Calculated properties

compound, symmetry, system, theory, remark, result
CeTh2O6, P-3m1, -, r²SCAN, -, average volume per atom 14.2 Å3/atom
Li5SiN3, C2221, C on N's site, "r2SCAN, against HSE06's band edges", -, "donor ionization energy ΔE_D from the conduction band edge 3.63 eV; acceptor ionization energy of the dopant 1.78 eV; trap depth of the deepest defect level, relative to the nearest band edge 1.78 eV"
As in +1% strained Ge(001) in the presence of Sb (Δμ = −0.05 eV), -, -, our DFT code (LDA), -, γ_surf 0.431 J m-2; mean surface stress 0.364 N/m; phase-boundary distance 0.63 eV; segregation energy (E_segr) -0.546 eV
barium iridium phosphide BaIrP, P213, "(1 1 0)-oriented surface, alternative termination", GGA-PBE, -, surface formation energy 0.87 J m-2
Nd3Tm4Mg13 intermetallic, Pmm2, -, r²SCAN, -, average volume per atom 26.0 Å3/atom
CeRh2 intermetallic, Fd-3m, (1 1 0)-oriented surface, GGA-PBE, -, surface formation energy 1.36 J m-2
KLa5H5S4, R3m, -, r²SCAN, -, average volume per atom 20.9 Å3/atom
ordered Cs0.5Na0.5Pd2As2, P4/mmm, "(0 0 1)-oriented surface, alternative termination", r²SCAN, -, surface formation energy 0.49 J m-2
nickel iron telluride Ni2FeTe2, P21/m, -, r²SCAN, -, average volume per atom 18.6 Å3/atom
Li3ZnInS4, Pc, -, r²SCAN, -, ρ_calc 3.14 g cm⁻³; signed distance to the hull of all other phases (positive above) 41 meV per atom; cohesive energy 3.45 eV atom⁻¹
potassium molybdenum selenide KMo3Se3, P63/m, (12-30)-oriented surface, GGA-PBE, perhaps lowered by a distortion, surface formation energy 0.17 J m-2
cancrinite-type SiO2 at 8 bar and 346 K, -, CF4 as the sole adsorbate, VASP (PBE-D3), -, diffusion barrier height 0.0931 RT; log10 of the Henry's law constant in mmol/(g bar) 0.315
lithium yttrium oxide LiYO2, Pnma, -, r²SCAN, -, net spin moment 0.00 Bohr magnetons per atom
"Si: silicon with 1 B and 1 Sb added, and 4 Si removed, structure 67a8c6", -, -, our DFT code (PBEsol), -, relative energy (starting structure = 0) -0.44 eV
lithium lanthanum telluride LiLaTe2, R-3m, -, r2SCAN+rVV10, -, ρ_calc 5.29 g cm⁻³; signed distance to the hull of all other phases (positive above) 30 meV per atom; cohesive energy 4.29 eV atom⁻¹
rubidium thallium niobium nitride Rb3TlNb4N8, P212121, Zr_Nb, "r2SCAN, against HSE06's band edges", -, "acceptor level above the VBM 0.32 eV; trap depth of the deepest defect level, relative to the nearest band edge 0.32 eV; defect capture barrier E_b (classical) 2.16 eV"